Calculated properties

Compound  Space group  Case  Functional  Remark  Result
Rb$_{2}$SiH$_{5}$F  I4mm, tetragonal  neutral fluorine-site vacancy, 36-atom supercell  GGA-PBEsol  -  calculated largest E$_{g}$ near the Fermi energy 1.775 eV; calculated occupied-unoccupied gap 0.462 eV
CaPbOPo  P4/nmm, tetragonal  -  HSE03  doubtful: it includes the strain energy of another functional's geometry  mixing enthalpy with respect to P4/nmm Pb$_{2}$OPo and P4/nmm Ca$_{2}$OPo 109.9 meV per atom
MgPb2I6  C2/m  sheet, 1 layer  r2SCAN+D3(BJ)  -  formation enthalpy -1.08 eV/atom
MgCd$_{5}$Te$_{6}$  P2, monoclinic  neutral magnesium-on-cadmium antisite defect (site 1 of 3), 24-atom cell, chemical potentials of the pure elements  MS-PBEl  doubtful: it includes the strain energy of another functional's geometry  formation enthalpy -0.98 eV
Co3Al2Si  P4/mmm  (110) surface, 5.9 Å film  r2SCAN meta-GGA  -  DOS within ~0.2 eV of E$_{F}$ 0.515 states/eV per atom
TaSi$_{2}$C$_{3}$(010)  Cmc2$_{1}$, orthorhombic  8.5 Å slab  r2SCAN+rVV10  -  DOS within ~0.2 eV of E$_{F}$ 0.411 states/eV per atom
Ti3VC2P2  P3m1  -  HSE06 hybrid DFT  doubtful: it includes the strain energy of another functional's geometry  formation enthalpy -1.09 eV/atom
Cu$_{8}$Ge  I4/mmm, tetragonal  -  GGA-PBEsol  -  a-axis length 7.626 Å; unit-cell edge length c 3.621 Å
Hf$_{5}$Ga  Cmmm, orthorhombic  lead at the gallium position, site fraction 1/6  mBEEF  doubtful: it includes the strain energy of another functional's geometry  substitution energy E$_{sub}$ 0.71 eV
BeZnTeS  Cm, monoclinic  -  HSE06 hybrid DFT  -  effective mass of electrons 0.38 m₀
Pd$_{2}$Au$_{12}$AlIn  Cmmm, orthorhombic  -  GGA-PBEsol  -  formation enthalpy -0.18 eV/atom
CuGeAsS  R3m  (11-20) surface, 9.6 Å film  r2SCAN meta-GGA  -  CBM depth below vacuum 4.74 eV